{"formula": "Ni4PdN", "sg": "C2/c", "xc": "r²SCAN", "mean interband ε2 from 800 to 2500 nm": 56}
{"formula": "LaSc2Co", "sg": "No. 123", "xc": "r²SCAN", "absorption of a small sphere in water (400 to 700 nm) [μm²/μm³]": 18, "absorption of a small sphere in water (700 to 1350 nm) [μm²/μm³]": 5.0}
{"formula": "C9H21O4P", "sg": "No. 173", "xc": "r²SCAN + SOC", "valence spin splitting [meV]": 2, "conduction spin splitting [meV]": 0.00}
{"formula": "Ag5SF5", "sg": "No. 12", "xc": "r²SCAN", "interband ε2 (0.5 eV)": 9.3, "interband ε2 (0.75 eV)": 3.1, "interband ε2 (1 eV)": 4.8, "interband ε2 (1.25 eV)": 7.1, "interband ε2 (1.5 eV)": 6.4, "interband ε2 (2 eV)": 6.1}